First-principles data

compound, space group, functional, volume [Å³ per atom]
BaLa2Ru, "R3m, #160", MACE-MPA-0 (machine-learned potential), 39.5